Simulation summary

- Ba5SbP2 (Fmmm), As substituting for P, 1 in 8: HISS DOS within ~0.4 eV of EF 0.408 states/eV per atom
- SnPb2Mg2S5(11-20) (R3m, rhombohedral), thickness t = 7.9 Å: r²SCAN (remark: doubtful: the cells may differ in a second way, such as a distortion that only some of them made, so their differences needn't come from the stated change) IP 5.10 eV
- Ag2Cu3 (P42/m), neutral Ag vacancy, 30-atom cell, Ag-rich: HSE (remark: doubtful: it includes the strain energy of another functional's geometry) energy of formation 0.77 eV
- Fe3Ge (Pm-3m), Ru substituting for Ge, 1 in 8: r²SCAN (remark: doubtful: the k-mesh, or the interpolation on it, may be too coarse) a 3.662 Å, ⟨dNN⟩ (dopant site, 12-fold coordination) 2.620 Å, lattice volume change on a per-atom basis -0.355 %
- Sn2In6Au7 (R3, rhombohedral), Ge replacing In (11-fold site), on 1 of 12 sublattice sites: r²SCAN a 7.823 Å, c lattice constant 19.67 Å, ⟨dNN⟩ (dopant site, 11-fold coordination) 3.098 Å, lattice volume change on a per-atom basis -1.457 %
- Nb2FeO6(010) (C2/m, monoclinic), thickness t = 7.5 Å: HSEsol magnetic moment 0.44 μB per atom
- HgCd2Se2Te (Imm2, orthorhombic), Bi replacing Te, on 1 of 5 sublattice sites: rev-vdW-DF2 (remark: doubtful: it includes the strain energy of another functional's geometry) substitutional energy 1.54 eV
- Mg2CdZnSe4 (Cm), (010) surface, 8.3 Å film: r²SCAN IP 6.33 eV
- BiSb2Te4 (R-3m), neutral Sb-on-Te antisite (3-fold site), 28-atom cell: MS1 (remark: doubtful) DOS within ~0.4 eV of EF 0.392 states/eV per atom
- Al5Ga3P2As6 (R3m, rhombohedral), neutral vacancy on the As sublattice (site 3 of 6), 48-atom supercell, elemental reference states: PET-OMAD-S (machine-learned potential) energy of formation 2.98 eV
- AlGa3P3Sb (Amm2, orthorhombic), Ti replacing Al, on 1 of 4 sublattice sites: GGA-PBEsol (remark: doubtful: the moment doesn't fit the electron count, so bands are partly filled on this k-mesh) total magnetic moment per cell 0.795 Bohr magnetons, maximum local spin moment 0.494 Bohr magnetons
- Cu2CdSiS4 (Pmn21), Ge substituting for Cu, 1 in 8: r²SCAN total magnetic moment per cell 1 Bohr magnetons, maximum local spin moment 0.295 Bohr magnetons